Computed values

With r²SCAN+rVV10, we obtain for Zr2Si2Te3Se4 (P-1) a volume per atom of 31 Å³ per atom.

Calculations on K₂Ir₈BeAl₅Ge₂ (I4/mmm) with r²SCAN yield a shear modulus of elasticity of 33 GPa and an elastic modulus of 76 GPa.

With r²SCAN+U, we obtain for Fe₁₂(BO₃)(CO₃)₁₁ (P1) an E_f of -1.7 eV per atom.

Calculations on SrBe₂As₂ (Pnma) with r²SCAN yield an incompressibility of 72 GPa.

Calculations on ScPt₅Ga₂ (I4/mmm) with r²SCAN yield a total magnetic moment per atom of 0.0 μB per atom.

Calculations on Mg26O25 (P4/mmm) with r²SCAN yield an elongation of the Wulff shape of 1, an ECS flatness of 2.05, a Wulff area ratio A_{hkl}/A_total for the dominant form of 51 %, an average surface energy of the equilibrium crystal shape of 0.78 J m-2, a formation energy of a 5 nm nanoparticle of -2.819 eV per atom and a sphericity (Wulff construction) of 0.76.

With r²SCAN, we obtain for KZnBe₃AsTe₃ (P3m1) a volume per atom of 24 Å³ per atom.

With r²SCAN, we obtain for fluorite-type CuAl₂(110) surface (Fm3̄m) a surface energy of 1.4 J m-2.

With r²SCAN, we obtain for In15MoO24 (C2) (remark: the magnetic order is undecided) a highest magnetic moment on any atom of 1.33 Bohr magnetons, a spontaneous magnetization of 0.00 T, a magnitude of the spin polarisation of the Fermi-level density of states of 0.00 % and an energy gain of the FM state over the most stable alternative spin configuration of -2 meV per magnetic atom.

With r²SCAN+rVV10, we obtain for LiGeO₂F (Pnma) a shear modulus of elasticity of 102 GPa and an elastic modulus of 253 GPa.

With r²SCAN+rVV10, we obtain for CaLu₂ZrSeS₅ (P1) a density of 4.99 g/cm3, a ΔE vs. competing phases of 59 meV/atom and a cohesive energy of 5.67 eV per atom.

Calculations on La₄FeIr₅ (C2) with r²SCAN yield an incompressibility of 113 GPa.

Calculations on Hg₈AlSbSi₂Te₁₆(111) surface (P4̄) with r²SCAN+rVV10 yield a surface energy of 0.4 J m-2.

With r²SCAN, we obtain for Ni₂ZrSi (P6₃/mmc) a root mean square Fermi velocity of 3.21 10⁵ m/s, an a-axis plasma frequency of 4.02 eV, a plasma frequency ωp along b of 4.02 eV and an ωp,c of 2.06 eV.

Calculations on Zr₁₅Ni₁₆Sn₁₄Sb₂ (Fmm2) with r²SCAN yield a total magnetic moment per atom of 0.0 μB per atom.

With r²SCAN, we obtain for BaZn₂As₂ (P3̄m1) an E_f of -0.8 eV per atom.